{"formula": "Tl2U3HfO12", "sg": "R-3m", "xc": "DFT (r2SCAN)", "size of the Hf NMR quadrupolar coupling C_Q [MHz]": 114, "highest NQR transition frequency for Hf [MHz]": 24.5}
{"formula": "CuPt14Mo", "sg": "P4/mmm", "xc": "DFT (r2SCAN)", "size of the Cu NMR quadrupolar coupling C_Q [MHz]": 4.06, "highest NQR transition frequency for Cu [MHz]": 2.03}
{"formula": "Y2SiBr2", "sg": "R-3m", "xc": "r2SCAN+rVV10", "size of the Br NMR quadrupolar coupling C_Q [MHz]": 14.8, "highest NQR transition frequency for Br [MHz]": 7.39}
{"formula": "In3PtPu3Ge2", "sg": "P-62m", "xc": "DFT (r2SCAN)", "size of the Ge NMR quadrupolar coupling C_Q [MHz]": 65.7, "highest NQR transition frequency for Ge [MHz]": 11.0}
{"formula": "AuRbI2Br", "sg": "C2/m", "xc": "r2SCAN+rVV10", "size of the I NMR quadrupolar coupling C_Q [MHz]": 1365, "highest NQR transition frequency for I [MHz]": 409, "V_zz(Br) [×10²¹ V/m²]": 41.4, "quadrupole asymmetry parameter for bromine": 0.02, "size of the Br NMR quadrupolar coupling C_Q [MHz]": 309, "highest NQR transition frequency for Br [MHz]": 154}
{"formula": "ScVO8Se2", "sg": "P21/c", "xc": "DFT (r2SCAN)", "size of the V NMR quadrupolar coupling C_Q [MHz]": 5.37, "highest NQR transition frequency for V [MHz]": 1.15}
{"formula": "Mn2TmGe2", "sg": "I4/mmm", "xc": "DFT (r2SCAN)", "size of the Ge NMR quadrupolar coupling C_Q [MHz]": 40.0, "highest NQR transition frequency for Ge [MHz]": 6.66}
{"formula": "V2NiTe4", "sg": "C2/m", "xc": "DFT (r2SCAN)", "size of the V NMR quadrupolar coupling C_Q [MHz]": 2.07, "highest NQR transition frequency for V [MHz]": 0.439}
{"formula": "HgCu2S", "sg": "I-42d", "xc": "DFT (r2SCAN)", "size of the S NMR quadrupolar coupling C_Q [MHz]": 4.51, "highest NQR transition frequency for S [MHz]": 2.25}
{"formula": "ScKP2O7", "sg": "P21/c", "xc": "DFT (r2SCAN)", "size of the Sc NMR quadrupolar coupling C_Q [MHz]": 8.27, "highest NQR transition frequency for Sc [MHz]": 1.72}
{"formula": "Ir3TaZr2", "sg": "Immm", "xc": "DFT (r2SCAN)", "size of the Ta NMR quadrupolar coupling C_Q [MHz]": 842, "highest NQR transition frequency for Ta [MHz]": 179}
{"formula": "ScLa2Te2S2", "sg": "I4/mmm", "xc": "r2SCAN+rVV10", "size of the Sc NMR quadrupolar coupling C_Q [MHz]": 32.2, "highest NQR transition frequency for Sc [MHz]": 6.91, "V_zz(Te) [×10²¹ V/m²]": -3.76, "quadrupole asymmetry parameter for tellurium": 0.00, "V_zz(S) [×10²¹ V/m²]": -5.21, "quadrupole asymmetry parameter for sulfur": 0.13}
{"formula": "NiZrSb", "sg": "Pnma", "xc": "DFT (r2SCAN)", "size of the Ni NMR quadrupolar coupling C_Q [MHz]": 6.63, "highest NQR transition frequency for Ni [MHz]": 3.51, "V_zz(Sb) [×10²¹ V/m²]": 9.26, "quadrupole asymmetry parameter for antimony": 0.13, "size of the Sb NMR quadrupolar coupling C_Q [MHz]": 122, "highest NQR transition frequency for Sb [MHz]": 36.3}
{"formula": "Ba2OsO6H", "sg": "Cm", "xc": "DFT (r2SCAN)", "size of the H NMR quadrupolar coupling C_Q [MHz]": 0.278, "highest NQR transition frequency for H [MHz]": 0.210}
{"formula": "Sr2CaNi7B2", "sg": "R-3m", "xc": "DFT (r2SCAN)", "size of the Ca NMR quadrupolar coupling C_Q [MHz]": 5.87, "highest NQR transition frequency for Ca [MHz]": 1.26, "V_zz(B) [×10²¹ V/m²]": -0.36, "quadrupole asymmetry parameter for boron": 0.00, "size of the B NMR quadrupolar coupling C_Q [MHz]": 0.354, "highest NQR transition frequency for B [MHz]": 0.177}
{"formula": "BiPd2Ca2", "sg": "Immm", "xc": "DFT (r2SCAN)", "size of the Pd NMR quadrupolar coupling C_Q [MHz]": 205, "highest NQR transition frequency for Pd [MHz]": 60.2, "V_zz(Bi) [×10²¹ V/m²]": -26.2, "quadrupole asymmetry parameter for bismuth": 0.47, "size of the Bi NMR quadrupolar coupling C_Q [MHz]": 267, "highest NQR transition frequency for Bi [MHz]": 43.8}